Calculated properties

crystal & space group & theory & result \\
\hline
Mn$_2$RhSi (manganese rhodium silicide) & F$\bar{4}$3m & r2SCAN meta-GGA & mean Bader basin volume (Mn) 10.8 Å³; mean Bader basin volume (Rh) 17.1 Å³; mean Bader basin volume (Si) 13.9 Å³ \\
intermetallic LaAgSn$_2$ & Cmcm & r2SCAN meta-GGA & states at Fermi level with spin-orbit coupling 0.33 per eV per atom \\